Calculated properties

Q: What does DFT (r2SCAN) give for VCu2Ge (I4/mmm) (-1% uniaxial strain along [110])?
A: The lattice parameter along the a axis is 3.566 Å, the length of lattice vector c is 8.101 Å, the volumetric mass density is 8.080 g/cc, the mean nearest-neighbour (NN) spacing is 2.510 Å, the minimum first-shell coordination distance d_min of Ge is 2.510 Å and the distance from Ge to its farthest first-shell neighbor is 2.698 Å.

Task: estimate the r2SCAN+rVV10 result for PtSi2O4 (P2_1/c).
Answer: minimum first-shell coordination distance d_min of O 1.755 Å and distance from O to its farthest first-shell neighbor 2.193 Å